Calculated properties

compound  symmetry  system  functional  remark  result
SiHMe3 adsorbed on fluorinated anatase TiO2(101), with 5.2 terminal F and 5.2 bridging F per nm²  -  undissociated, 0.86 molecules/nm²  RPBE-D3//r2SCAN+rVV10  not checked against measurements; at best metastable, as a reacted form is lower in r2SCAN+rVV10  E_ads (negative for stable adsorption) -0.40 eV
monoclinic HfO2  P21/c  Nb on Hf's site next to interstitial H, net spin 0 μB at charge +2 and 1 μB at charge +1, in a metastable form at charge +1  hybrid DFT (HSE06)  the pair isn't bound at some charges; from an extrapolated curve; such barriers missed their lab check, and real ones can be far lower  classical electron capture barrier at charge +2 from the configuration coordinate diagram 0.42 eV
gaseous XeF4  -  name: xenon tetrafluoride  binary-encounter-Bethe (BEB) theory on G0W0 levels//ωB97X-D3(BJ)  not checked against measurements  Maxwellian electron-impact ionization rate coefficient at T_e = 2 eV 3.2e-17 m³/s; Maxwellian electron-impact ionization rate coefficient at T_e = 3 eV 4.9e-16 m³/s; Maxwellian electron-impact ionization rate coefficient at T_e = 5 eV 5.3e-15 m³/s; Maxwellian electron-impact ionization rate coefficient at T_e = 10 eV 4e-14 m³/s
atomic Cl adsorbed on Al/Cu-terminated η2-CuAl(001) (axes b < c < a)  -  -  optB88-vdW//rev-vdW-DF2  the same calculation in rev-vdW-DF2 missed its lab check  adsorption energy (negative values indicate binding) -4.10 eV; formation energy (reference species: HCl(g), H₂(g)) -1.89 eV
the gas-phase protolysis MoBr4 + (CH3)2NNH2 → Mo(CH3N(CH3)NH)Br3 + HBr  -  -  PW6B95-D3(BJ)//ωB97X-D3(BJ)  the same calculation in ωB97M-V missed its lab check on activation energies; the saddle lies below the separated products  activation enthalpy at 298 K relative to the separated reactants on the triplet surface -13.5 kJ/mol
amorphous In-Ga-Zn oxide (In:Ga:Zn = 2:1:3)  -  Zn atom (bonded to 4 O; 3.18 Å from the defect) at an O vacancy (charge 0; the missing O was bonded to 2 In, 1 Ga and 1 Zn; nearest metals In at 2.3 Å, In at 2.4 Å, Zn at 2.5 Å, Ga at 3.0 Å and Zn at 3.2 Å)  LAK on r2SCAN geometries  such values missed their lab check; a learned potential made the glass  ⁶⁷Zn quadrupolar coupling constant C_Q -17.0 MHz
Mo(acac)3(ads) → Mo(acac)2(ads) + acac(ads) on C₂H₅-precovered Mo(110) (3.4 C₂H₅/nm²)  -  1.75 nm² cell, acac: acetylacetonate  rev-vdW-DF2  -  Mo-O bond length in the transition state (breaking bond) 2.92 Å; abs(ν_imag) at the TS, rigid slab 52 cm^-1; net adsorbate charge at the transition state from Bader analysis -2.39 e; zero-point energy correction to the forward activation energy 0.03 eV
Si2H6 adsorbed on bare bixbyite In2O3(111)  -  coverage 0.56 per nm², intact  rev-vdW-DF2//r2SCAN+rVV10  not checked against measurements; at best metastable, as a reacted form is lower in r2SCAN+rVV10  E_ads (negative for stable adsorption) -0.56 eV
zinc-blende ZnS  F-43m  vacancy of S next to interstitial H, charge +1, C2v symmetry, local vibrational mode: the 2nd highest of 3, a bend or wag of H across its bonds to Zn and Zn  DFT (r2SCAN)  -  kinetic energy distribution (KED) fraction for the H atom in the defect 0.98; angle of the mode eigenvector to a ⟨100⟩ axis at the defect's hydrogen atom 0 deg
polar-oriented Al₀.₂₅Ga₀.₇₅N with SiO₂ overlayers  -  N atom (bonded to 1 H at 1.02 Å and 3 Ga at 1.92 to 1.93 Å; 0.5 Å from the defect's centre; 0.9 Å into the Al0.25Ga0.75N from the interface at the N face (000-1) of Al0.25Ga0.75N) at an N dangling bond (backed by three Ga) with added H (charge +1; spin moment 1 μB; 0.4 Å into the Al0.25Ga0.75N from the interface at the N face (000-1) of Al0.25Ga0.75N) in a stack  HSE06 ΔSCF  atoms' shifts narrowly missed their lab check; one small model of the interface; the mean of any spin-split line; its carriers may lie in a trap of the stack's own  N 1s binding energy shift with respect to the same atom without the defect 0.63 eV
initially bare TiN(100), then modified (N replaced by O: 1.4 per nm²)  -  recoil ejection of Ti from the surface, kick along the outward normal to the Ti atom, which has 4 Ti-N and 1 Ti-O bonds to the surface and lies 0.20 Å below the highest atom, 0.71 nm² cell at 0 K  RPBE on r2SCAN geometries  not checked against measurements; the free atom's calculated spin isn't the real one's  rigid dissociation energy for loss of neutral Ti (no atoms relaxed) 8.35 eV
intermediate of the gas-phase ligand exchange Ta((CH3)3CN)(N(CH3)2)3 + SiH2Cl2 → Ta((CH3)3CN)(N(CH3)2)2Cl + SiH2ClN(CH3)2  -  on the singlet surface, new bonds made with the old ones still present  ωB97X-D3(BJ)  -  distance between the Ta and N atoms whose bond is broken in the reaction 2.21 Å; Ta-N Mayer bond order (bond broken by the reaction) 0.52; distance between the Si and Cl atoms whose bond is broken in the reaction 2.18 Å; Si-Cl Mayer bond order (bond broken by the reaction) 0.82; distance between the Ta and Cl atoms that become bonded in the reaction 2.67 Å; tantalum-chlorine bond order from Mayer analysis for the bond that the reaction forms 0.40
wurtzite AlN  -  complex of a Be dopant on an Al site and a Ti dopant on an Al site, charge -1, spin 1/2, about Cs symmetry, nucleus: Al with 4 N at 1.85 to 1.90 Å, 3.22 Å from the atom with the most spin, mean of 2 alike  hybrid DFT (HSE06)  -  net unpaired spin inside the atomic Voronoi polyhedron 0.004 electrons; s-orbital spin population in the atom's PAW sphere 0.001 electrons; spin-up minus spin-down p occupation in the atom's PAW sphere 0.001 electrons; atomic d spin population ρ_d (PAW sphere) 0.001 electrons
beta-Ga2O3  C2/m  Ti on Ga's site next to interstitial O, charge 0, spin 1/2, on the Ga site with 6 O at a mean 2.00 Å, about C1 symmetry, nucleus: O with 2 Ga at 1.88 to 1.94 Å, 1 Ti at 1.95 Å and 1 O at 1.97 Å, 1.97 Å from the atom with the most spin  r2SCAN on HSE06 geometries  this charge is never the stable one; in a test radical the isotropic part was over 25% off the all-electron value  isotropic ¹⁷O HFCC -71.3 MHz; anisotropic ¹⁷O hyperfine coupling constant b (A∥ = a + 2b) -54.7 MHz
the gas-phase dissociation MoO2(OiPr) → MoO(OiPr) + O  -  -  CCSD(T)//ωB97X-D3(BJ)  not checked against measurements; some of this molecule's thresholds have a large triples correction  D_0 6.45 eV
clean Pt(111) surface  -  C atom (bonded to H and 2 O) of intact adsorbed HCOOH, coverage = 0.94/nm2  r2SCAN on r2SCAN+rVV10 geometries  -  ground-state Bader charge of C 1.63 e; C Bader charge (core-hole state, incl. hole charge) 0.40 e; Bader electrons gained by the adsorbate upon core-hole creation (overestimates the charge transfer) 0.83